First-principles data

| formula | symmetry | functional | r2SCAN band gap with spin-orbit coupling [eV] |
|---|---|---|---|
| BaPt(AsO4)2 | C2/m, no. 12 | r2SCAN+SOC | 2.05 |
| RbC2O2 | C2/m, no. 12 | r2SCAN+SOC | 3.03 |
| Fr2RbAsCl6 | Fm-3m, no. 225 | r2SCAN+SOC | 3.65 |
| KTl2CeOF5 | I4mm, no. 107 | r2SCAN+SOC | 2.54 |